{"compound": "(101) surface of α-cristobalite SiO2 with 4.9 Q³ silanols/nm²", "system": "band of the torsion of OH bonded to Si (mixed with the bend of SeH bonded to Hf; one mode per cell) at the reacting site after the step O-HfCl3* + H2Se → O-HfCl2(SeH)* + HCl (earlier: HfCl4 binds at O-H and loses Cl as HCl), computational cell 1.6 nm² in area", "method": "PBEsol", "remark": "not checked against measurements; the product may have lower forms; less sure, as it couples to atoms that were held; rough, from few k-points", "in-plane IR intensity per cell (x + y) [km/mol]": 28}